{"formula": "Y3Rh9Sn3Si2", "sg": "P-62m", "case": "Sc_Y defect, 1 out of 6", "xc": "MS-B86bl", "remark": "doubtful: it includes the strain energy of another functional's geometry", "substitution energy [eV]": 0.12}